Task: estimate the PBE+D3 result for a two-dimensional structure of AlGa2In3S6 (remark: doubtful: it includes the strain energy of another functional's geometry).
Answer: alloy formation energy referenced to the corresponding InGaS2 and InAlS2 sheets -4.031 meV atom⁻¹